{"compound": "Al-Sc compound Al2Sc", "space_group": "Fd-3m", "system": "Sc monovacancy", "method": "r2SCAN + dilute-defect thermodynamics with r2SCAN vibrations", "remark": "this method missed its lab check on diffusion in compounds", "log10 of the equilibrium defect concentration per lattice site at 400 °C in the stoichiometric crystal": -14.5, "base-10 logarithm of the equilibrium number of defects per lattice site at 400 °C in off-stoichiometric material with 0.2 at.% excess aluminum": -9.1, "base-10 logarithm of the equilibrium number of defects per lattice site at 400 °C in off-stoichiometric material with 0.2 at.% excess scandium": -20.0}
{"compound": "Ru2Si (ruthenium silicide)", "space_group": "Pnma", "system": "Si monovacancy", "method": "PBEsol + dilute-defect thermodynamics with r2SCAN vibrations", "remark": "the same calculation in r2SCAN missed its lab check on diffusion in compounds", "log10 of the equilibrium defect concentration per lattice site at 400 °C in the stoichiometric crystal": -20.3, "base-10 logarithm of the equilibrium number of defects per lattice site at 400 °C in off-stoichiometric material with 0.2 at.% excess ruthenium": -17.2, "base-10 logarithm of the equilibrium number of defects per lattice site at 400 °C in off-stoichiometric material with 0.2 at.% excess silicon": -23.4}
{"compound": "LuSi", "space_group": "Cmcm", "system": "interstitial Si, in an open site, not as a dumbbell, lowest such form found", "method": "RPBE + dilute-defect thermodynamics with r2SCAN vibrations", "remark": "not checked against measurements", "log10 of the equilibrium defect concentration per lattice site at 400 °C in the stoichiometric crystal": -22.1, "base-10 logarithm of the equilibrium number of defects per lattice site at 400 °C in off-stoichiometric material with 0.2 at.% excess lutetium": -32.9, "base-10 logarithm of the equilibrium number of defects per lattice site at 400 °C in off-stoichiometric material with 0.2 at.% excess silicon": -15.2}
{"compound": "Ni-Al compound NiAl", "space_group": "Pm-3m", "system": "Ni monovacancy", "method": "PBEsol + dilute-defect thermodynamics with r2SCAN vibrations", "remark": "the same calculation in r2SCAN missed its lab check on diffusion in compounds", "log10 of the equilibrium defect concentration per lattice site at 400 °C in the stoichiometric crystal": -5.3, "base-10 logarithm of the equilibrium number of defects per lattice site at 400 °C in off-stoichiometric material with 0.2 at.% excess aluminum": -2.4, "base-10 logarithm of the equilibrium number of defects per lattice site at 400 °C in off-stoichiometric material with 0.2 at.% excess nickel": -6.8}
{"compound": "Zr4Al3", "space_group": "P6/mmm", "system": "interstitial Al, Al-Zr dumbbell on Zr's site, oriented about ⟨120⟩", "method": "PBEsol + dilute-defect thermodynamics with r2SCAN vibrations", "remark": "not checked against measurements", "log10 of the equilibrium defect concentration per lattice site at 400 °C in the stoichiometric crystal": -27.8, "base-10 logarithm of the equilibrium number of defects per lattice site at 400 °C in off-stoichiometric material with 0.2 at.% excess aluminum": -23.8, "base-10 logarithm of the equilibrium number of defects per lattice site at 400 °C in off-stoichiometric material with 0.2 at.% excess zirconium": -31.7}
{"compound": "Al-Ni compound Al3Ni", "space_group": "Pnma", "system": "native Al interstitial, most stable open-site configuration found, dumbbells excluded", "method": "RPBE + dilute-defect thermodynamics with r2SCAN vibrations", "remark": "not checked against measurements", "log10 of the equilibrium defect concentration per lattice site at 400 °C in the stoichiometric crystal": -15.5, "base-10 logarithm of the equilibrium number of defects per lattice site at 400 °C in off-stoichiometric material with 0.2 at.% excess aluminum": -14.2, "base-10 logarithm of the equilibrium number of defects per lattice site at 400 °C in off-stoichiometric material with 0.2 at.% excess nickel": -16.6}
{"compound": "Al3Li", "space_group": "Pm-3m", "system": "Li vacancy", "method": "r2SCAN + dilute-defect thermodynamics with r2SCAN vibrations", "remark": "this method missed its lab check on diffusion in compounds", "log10 of the equilibrium defect concentration per lattice site at 400 °C in the stoichiometric crystal": -5.1, "base-10 logarithm of the equilibrium number of defects per lattice site at 400 °C in off-stoichiometric material with 0.2 at.% excess aluminum": -5.0, "base-10 logarithm of the equilibrium number of defects per lattice site at 400 °C in off-stoichiometric material with 0.2 at.% excess lithium": -5.1}
{"compound": "Cu-Al compound CuAl2", "space_group": "I4/mcm", "system": "Cu antisite on the Al site", "method": "PBEsol + dilute-defect thermodynamics with r2SCAN vibrations", "remark": "not checked against measurements", "log10 of the equilibrium defect concentration per lattice site at 400 °C in the stoichiometric crystal": -4.7, "base-10 logarithm of the equilibrium number of defects per lattice site at 400 °C in off-stoichiometric material with 0.2 at.% excess aluminum": -6.8, "base-10 logarithm of the equilibrium number of defects per lattice site at 400 °C in off-stoichiometric material with 0.2 at.% excess copper": -2.7}
{"compound": "Al-W compound Al5W", "space_group": "P6322", "system": "native Al interstitial, Al–Al dumbbell centered on the Al lattice site, lowest-energy dumbbell identified", "method": "r2SCAN + dilute-defect thermodynamics with r2SCAN vibrations", "remark": "not checked against measurements", "log10 of the equilibrium defect concentration per lattice site at 400 °C in the stoichiometric crystal": -32.3, "base-10 logarithm of the equilibrium number of defects per lattice site at 400 °C in off-stoichiometric material with 0.2 at.% excess aluminum": -30.9, "base-10 logarithm of the equilibrium number of defects per lattice site at 400 °C in off-stoichiometric material with 0.2 at.% excess tungsten": -33.9}
{"compound": "Pd2Si (palladium silicide)", "space_group": "P-62m", "system": "Si monovacancy, Wyckoff multiplicity 1, site symmetry -62m", "method": "PBEsol + dilute-defect thermodynamics with r2SCAN vibrations", "remark": "the same calculation in r2SCAN missed its lab check on diffusion in compounds; the vibrations may not be converged with the k-points; the crystal distorts easily, so it may depend on the cell; may be far off, as the crystal is nearly unstable", "log10 of the equilibrium defect concentration per lattice site at 400 °C in the stoichiometric crystal": -14.2, "base-10 logarithm of the equilibrium number of defects per lattice site at 400 °C in off-stoichiometric material with 0.2 at.% excess palladium": -6.9, "base-10 logarithm of the equilibrium number of defects per lattice site at 400 °C in off-stoichiometric material with 0.2 at.% excess silicon": -21.7}
{"compound": "Ni-Al compound Ni5Al3", "space_group": "Cmmm", "system": "aluminum antisite on the nickel site paired with nickel interstitial, energetically most favorable such geometry found, axes chosen so that a < b", "method": "RPBE + dilute-defect thermodynamics with r2SCAN vibrations", "remark": "not checked against measurements", "log10 of the equilibrium defect concentration per lattice site at 400 °C in the stoichiometric crystal": -24.0, "base-10 logarithm of the equilibrium number of defects per lattice site at 400 °C in off-stoichiometric material with 0.2 at.% excess aluminum": -23.3, "base-10 logarithm of the equilibrium number of defects per lattice site at 400 °C in off-stoichiometric material with 0.2 at.% excess nickel": -24.7}
{"compound": "RhSi (rhodium silicide)", "space_group": "Pnma", "system": "native Si interstitial, most stable open-site configuration found, dumbbells excluded", "method": "RPBE + dilute-defect thermodynamics with r2SCAN vibrations", "remark": "not checked against measurements", "log10 of the equilibrium defect concentration per lattice site at 400 °C in the stoichiometric crystal": -18.8, "base-10 logarithm of the equilibrium number of defects per lattice site at 400 °C in off-stoichiometric material with 0.2 at.% excess rhodium": -27.8, "base-10 logarithm of the equilibrium number of defects per lattice site at 400 °C in off-stoichiometric material with 0.2 at.% excess silicon": -11.1}